Within scalar-relativistic CCSD(T), a neutral F atom interacting with a neutral Rb atom in vacuum (b = 0 trajectory on the lowest electronic state found, as a function of relative translational energy) (remark: not checked against measurements) is found to have a r_min at 1 eV of 1.562 Å, a r_min at 3 eV of 1.493 Å, a r_min at 10 eV of 1.330 Å, a r_min at 30 eV of 1.106 Å, a r_min at 100 eV of 0.864 Å and a r_min at 300 eV of 0.658 Å. Site-exchange disorder in tetragonal diplatinum silicide in I4/mmm (degree of long-range order η = 0.75, 1 for perfect order, 0 for a random alloy, no lattice vibrations, isotropic average) was studied in r2SCAN + Kubo-Greenwood on PBEsol geometries (remark: not checked against measurements; spin-orbit coupling, which is left out, would probably raise it; even the perfect host changes shape in PBEsol, so it may not keep this structure; the lattice partly rebuilt itself on relaxing; a cell changed shape, which a film might not allow), where its residual (zero-temperature) resistivity equals 110 uOhm cm. Within LAK on r2SCAN geometries, a Ga atom (bonded to 4 O; 3.38 Å from the defect) at an O vacancy holding two H (charge 0; as two H on metals; the missing O was bonded to 1 Ga and 2 Zn; nearest metals Zn at 1.7 Å, Ga at 2.2 Å, Zn at 2.6 Å, Zn at 3.3 Å and Ga at 3.7 Å) in a-InGaZnO4 (low density, 5.53 g/cc) (remark: such values missed their lab check; a learned potential made the glass; includes a lasting rearrangement of the glass; the sign means little, as η is near 1) is found to have a ⁷¹Ga NMR quadrupolar coupling parameter C_Q of 17.0 MHz. Within rev-vdW-DF2, SnCl4 on an otherwise clean Ir(111) surface (0.98 intact molecules per nm²) (remark: the same calculation in r2SCAN+rVV10 missed its lab check; partly dissociated, with a bond stretched by over 18%; at best metastable, as a reacted form is lower in r2SCAN+rVV10) is found to have a binding energy to the surface (negative if bound) of -3.08 eV. Within HSE06+rVV10 on r2SCAN+rVV10 geometries, one Bi atom on free-standing graphene with a Stone-Wales defect (remark: the same calculation in r2SCAN+rVV10 missed its lab check) is found to have a depth of the deepest binding site below the free-atom energy (positive if bound) of 0.32 eV, a transition-state energy relative to the isolated atom, for passage through the sheet of 8.51 eV, an energy of the most strongly bound site measured from the adatom state on the pristine sheet of -0.12 eV and a relative energy of the pass-through transition state (zero: adatom on pristine sheet) of 8.71 eV. A Mg vacancy (V_Mg) in magnesium monoxide (charge +2, spin 2, about D4h symmetry, nucleus: Mg with 6 O at 2.06 to 2.11 Å, 4.74 Å from the atom with the most spin, mean of 2 alike) was studied in HSE06 (remark: HSE06, which gave the structure, may spread the hole too far; the isotropic part lacks core polarization), where its ²⁵Mg Fermi contact term a_iso equals 0.46 MHz and its dipolar hyperfine constant b(²⁵Mg) with A∥ = a + 2b equals -0.10 MHz. Within ωB97M-V/SMD//B3LYP-D4, the second intermediate in the aqueous oxidation of the Ge-Si bond of Ge(SiH3)(OH)2-SiH3 (a cluster model of SiGe) by peracetic acid (3 further explicit waters, etchant at 1 mol/L, multistep oxidation; at this point: with the bond whole) is found to have a Wiberg bond order between the central Ge and the leaving Si of 0.79, an intrinsic atomic orbital partial charge on the central germanium atom of 0.74 e and an intrinsic atomic orbital (IAO) charge of the departing silicon of 0.62 e. Within PBE0-D3(BJ)/SMD//B3LYP-D4, the cleavage of the Si–Si bond in the Si cluster model SiH2(OH)-SiH2OH by aqueous OH⁻ (3 additional explicit water molecules, 1 M etchant, associative mechanism) (remark: this method missed its lab check) is found to have a free energy of the product complex with respect to the isolated reactants at 25 °C of -129.6 kJ mol⁻¹. A Cu-for-As substitution (Cu_As) in monoclinic diarsenic triselenide in P2_1/c (occupying 4e with 3 Se neighbours at an average 2.43 Å) was studied in r2SCAN+rVV10, where its copper Bader net charge at a total defect charge of +2 equals 0.45 e, its copper Bader net charge at a total defect charge of 0 equals 0.46 e and its copper Bader net charge at a total defect charge of -2 equals 0.37 e. Within PBE0-D3(BJ)/SMD//B3LYP-D4, the aqueous cleavage of the Ge-N bond of Ge(OH)3-NHGeH3 (a cluster model of germanium oxynitride) by HF2⁻ (3 additional explicit water molecules, 1 M etchant, associative pathway, not the lowest path found) (remark: this method missed its lab check) is found to have a largest free energy barrier at 25 °C measured from the reactants or any preceding minimum of 29.0 kJ mol⁻¹. Within r2SCAN-D4//ωB97X-D3(BJ), the gas-phase dissociative electron attachment e⁻ + ZnH(OSiMe3) → Zn(OSiMe3)⁻ + H (remark: not checked against measurements) is found to have a thermochemical threshold at 0 K of 1.56 eV. Within CCSD(T)//PBE0-D3(BJ), the gas-phase reaction GeMe3(NHEt) → GeHMe3 + HN=CHMe (remark: not checked against measurements) is found to have a heat of reaction at 298 K (ΔH, negative if exothermic) of 98.1 kJ mol⁻¹. the N-for-O substitution in amorphous In-Zn oxide with 2 In to every 1 Zn (at an O site originally bonded to Zn at 1.87 Å, In at 2.04 Å, Zn at 2.05 Å) was studied in HISS (remark: a learned potential made the glass; not checked against measurements, and a related check on crystals missed; a single hole may be bound too weakly; one site in one model), where its effective U of the defect equals 0.48 eV. clean beta-phase Ga2O3(010) substrate after H2 adsorption (0.73 intact molecules per nm²) was studied in r2SCAN+rVV10 (remark: the surface is metastable, as it has a lower form; at best metastable, as a reacted form is lower in r2SCAN+rVV10), where its shortest bond from adsorbate H to surface Ga equals 2.15 Å and its largest change in hydrogen-hydrogen bond length on adsorption equals 0.023 Å. Within r2SCAN+rVV10//rev-vdW-DF2, the SiH* adlayer on Mo–Si-terminated tetragonal MoSi2(110) (slab cell with a surface area of 1.25 nm²) (remark: not checked against measurements) is found to have an average formation energy per adsorbate with respect to SiH4 and H2 gases, 13.6 adsorbates/nm² of -0.30 eV and an average formation energy per adsorbate with respect to SiH4 and H2 gases, 16.8 adsorbates/nm² of 0.12 eV. AlN with 25% cation-site Lu doping in the layered-hexagonal (h-BN-type) phase, layers held planar (0 GPa, Al36Lu12N48 quasirandom supercell, single configuration) was studied in PBEsol (remark: not checked against measurements), where its a-axis lattice parameter equals 3.441 Å and its c-axis lattice constant equals 4.367 Å.